DFT results

With rev-vdW-DF2, we obtain for Sc(N(CH3)2) adsorbed on Al/Sc-terminated Al3Sc(111) a net QTAIM charge on the adsorbate of 0.53 e, an adsorption-induced work function shift Δφ for a surface area of 1.16 nm² per adsorbate of -1.10 eV and a wavenumber of the stiffest harmonic adsorbate mode of 3003 1/cm.